1. amorphous SiO₂ with 4.1 OH per 100 Å² of surface, tetrakis(dimethylamido)hafnium adsorbed on a full inhibitor layer of benzotriazole (bound by benzotriazole + OH* → C6H4N3* + H2O; 2.1 per nm²), simulation cell cross-section 1.45 nm²: transition-state theory on optB88-vdW//r²SCAN+rVV10 (remark: not checked against measurements; one patch of a glass that a learned potential made; the slab has a lower form; with estimated vibrations) Arrhenius activation energy of molecular desorption (250 °C) 1.12 eV, log10 of the rate constant of molecular desorption in s⁻¹ (150 °C) 5.7, log10 of the rate constant of molecular desorption in s⁻¹ (250 °C) 8.3, log10 of the rate constant of molecular desorption in s⁻¹ (350 °C) 10.0